First-principles data

With rSCAN, we obtain for Sb3AsS3 (space group R3m) (remark: doubtful: it includes the strain energy of another functional's geometry) a formation energy from the elements of -0.13 eV atom⁻¹.